At the r2SCAN meta-GGA level, a substitutional Pt impurity at the Sc site in ScAl (space group No. 221) shows a Pt Bader charge of -3.16 e, a local magnetic moment on Pt of 0 μB, a relaxation volume of -7.0 Å3, a nearest Pt–Al separation of 2.66 Å and a nearest Pt–Sc separation of 3.37 Å.

According to r2SCAN meta-GGA, platinum in place of an titanium atom in amorphous Ti₃₈B₂₅N₃₇ (site average) (remark: a learned potential made the glass) has a q_Bader(Pt) of -0.36 e, a V_Bader(Pt) of 19.9 Å3, a Pt magnetic moment of 0 μB and a nearest-neighbour distance from Pt of 2.07 Å.

At the r2SCAN on r2SCAN+rVV10 geometries level, a surface Pt atom (bonded to 3 Pt, and to 2 C and Al of the adsorbate; 1.8 Å above the adsorbate-free surface's top heavy atom) beside the adsorbed product of the step AlMe2* → AlMe* + Me* (earlier: AlMe3 monomer dissociates at its bond to Me) on pristine platinum (111) substrate (surface concentration Γ = 0.94 nm⁻²) (remark: one Me had left the Al atom beforehand, which the equation doesn't show; the program warned about the relaxation's electronic state; the product may have lower forms) shows a Pt Bader charge (ground state) of -0.24 e and a Bader charge of Pt with the core hole (hole charge included) of -0.15 e.

According to r2SCAN meta-GGA, Ptᵢ migration in IrO₂ (space group No. 136) (remark: a structure wasn't relaxed in its final electronic state) has a Bader charge on Pt at the saddle point of 0.65 e, a magnetic moment of Pt at the transition state of 0 μB, a relaxation volume at the saddle point of 13.7 Å3, a shortest Pt–O separation in the transition-state geometry of 2.03 Å and a shortest Pt–Ir separation in the transition-state geometry of 2.47 Å.

At the r2SCAN meta-GGA level, Pt on Si's site in beta-Si3N4 (space group P63/m) (charge -2, atom: Pt with 4 N at 1.92 to 2.34 Å and 1 Si at 2.42 Å, part of the defect) (remark: the ground state's spin is unsure) shows a net Bader charge on Pt in the ground state of 0.43 e.

According to r2SCAN meta-GGA, Pt on Si's site in TiSi2 (space group Cmcm) (the lowest of the inequivalent sites) has a Pt Bader charge of -1.51 e, a local magnetic moment on Pt of 0 μB, a relaxation volume of 2.9 Å3, a nearest Pt–Si separation of 2.47 Å and a nearest Pt–Ti separation of 2.74 Å.

At the r2SCAN meta-GGA level, Pt_i in amorphous Ta₇₅Si₂₅ (initial guess: largest voids, structure relaxed, mean across sites) (remark: a learned potential made the glass) shows an atoms-in-molecules (AIM) charge on Pt at the saddle of the easiest diffusion jump of -1.79 e, a Bader volume of Pt at the saddle point of the lowest-barrier hop of 21.5 Å3, a magnetic moment of Pt at the easiest hop's saddle of 0 μB and a shortest interatomic distance to Pt at the saddle point of the minimum-barrier jump of 2.41 Å.

At the r2SCAN meta-GGA level, Pt_i in amorphous W₂C (initial guess: largest voids, structure relaxed, mean across sites) (remark: a learned potential made the glass) shows a Pt Bader charge at the local minimum of -0.98 e, a Bader volume of Pt at its equilibrium site of 17.5 Å3, a local magnetic moment of Pt in the relaxed position of 0 μB and a minimum interatomic distance to Pt at its resting site of 2.27 Å.